Simulation summary

amorphous indium gallium zinc oxide with an atomic ratio of In:Ga:Zn = 2:1:3, O atom (neighbours Ga at 1.89 Å (which has 4 O), Zn at 1.95 Å (5 O), Zn at 1.96 Å (4 O), In at 2.18 Å (6 O)), quenched structure 4, no defects, broadening of 1 eV, energy axis shifted so the ZnO peak matches experiment
functional: LAK with a full core hole on r2SCAN geometries
remark: not checked against measurements; a learned potential made the glass
peak cross-section of the O K-edge absorption (1st of 2 peaks): 1.10 Mb
peak cross-section of the O K-edge absorption (2nd of 2 peaks): 0.91 Mb

hexagonal boron nitride, Be-vacancy pair (BeB–VN), at the measured lattice, charge +1, spin 1/2, about Cs symmetry, nucleus: B with 3 N at 1.43 to 1.48 Å, 2.38 Å from the atom with the most spin, mean of 2 alike
functional: PBEsol on HSE06 geometries
remark: this charge is never the stable one
isotropic ¹¹B hyperfine coupling a: 9.88 MHz
axial ¹¹B hyperfine coupling b (A∥ = a + 2b): 1.50 MHz
quadrupole coupling eQVzz/h of ¹¹B: 3.29 MHz
net spin on the atom (in its Voronoi cell): 0.011 electrons

the aqueous oxidation of the Si-Ge bond of SiH2(GeH3)-GeH3 (a cluster model of SiGe) by HO2⁻, 1 further explicit water, etchant at 1 mol/L, multistep oxidation
functional: ωB97M-V/SMD//B3LYP-D4
remark: this method missed its lab check; the change with temperature is unreliable; with so few waters the barrier may be far off; ωB97M-V's barriers for Ge and SiGe are far above those from measured etch rates
Gibbs energy barrier at 80 °C (largest rise from the reactants or any minimum reached first): 47.0 kJ/mol
log10 of the Eyring rate per bond in s⁻¹ (80 °C, 1 mol/L of etchant): 5.9

bilayer of H-MoSeTe (Se-Mo-Te from the bottom) on H-MoSeTe (Te-Mo-Se from the bottom) midway between AbA BcB and AbA CaC stacking, stacking listed bottom to top, anions in uppercase
functional: HSE06-D3(BJ) on r2SCAN+rVV10 geometries
remark: not checked against measurements; sensitive to the layer spacing, which this method didn't relax
energy relative to AbA BcB stacking: 33.90 meV per unit cell